Computed values

* α-cristobalite SiO2(101) with 4.9 single silanols per nm², band of the skeletal bend at N bonded to two C and Hf (mixed with the skeletal bend at Hf bonded to three N and two O; the 2nd highest in wavenumber of 3 such; 2 modes per cell) at the reacting site after the step O-H* + Hf(NEt2)4 → O-Hf(NEt2)3* + HNEt2, 1.6 nm² cell: GGA-PBEsol (remark: not checked against measurements; the product may have lower forms; less sure, as it couples to atoms that were held; rough, from few k-points) in-plane infrared intensity I_x + I_y per cell 96 km/mol